Simulation summary

| Crystal | Symmetry | System | Functional | Result |
|---|---|---|---|---|
| Li2MoBr6 | R-3 | - | r2SCAN+U+rVV10 with independent particles and r2SCAN+U+rVV10's gap | difference in optical absorption threshold between polarizations 0.17 eV; IPA optical dielectric constant 5.83 |
| orthorhombic Ti3GeO8 | C222 | gap: HSE06, wavelength: 589, thickness: 500 | r2SCAN with independent particles and HSE06's gap | difference in optical absorption threshold between polarizations 0.22 eV; optical absorption coefficient α at 589 nm 0.00 per μm; photovoltaic efficiency limit for an absorber thickness of 500 nm 0.0 %; IPA optical dielectric constant 4.83; Abbe's number 21.3 |